DFT results

According to PBEsol, carbon incorporated on the nitrogen sublattice (C_N) (3-fold site) in trigonal magnesium silicon nitride (P3m1) (1 in every 18 substituted) has an a of 3.079 Å, a c of 5.311 Å, a mean distance between the dopant and its 3 nearest neighbours of 1.885 Å and a lattice volume change on a per-atom basis of 0.395 %.
At the PBE level, trigonal ordered AlP0.5As0.5 (P3m1) shows an a of 3.964 Å, a c of 6.512 Å, a crystal density of 2.996 g/cm3, a nearest-neighbor distance averaged over all atoms of 2.412 Å and a separation of the closest pair of atoms of 2.394 Å.
According to PBE+D3(BJ), monoclinic Bi2Sb4Se2Te7 (Cm) has an a of 22.11 Å, a lattice parameter b of 4.255 Å, a c of 10.19 Å, a crystal density of 6.975 g/cm3, a nearest-neighbor distance averaged over all atoms of 2.984 Å and an interaxial angle β in the conventional cell of 103.8 deg.
According to PBEsol, Ba2Mn3As2O2 (I-4m2) has an a of 4.048 Å and a c of 19.85 Å.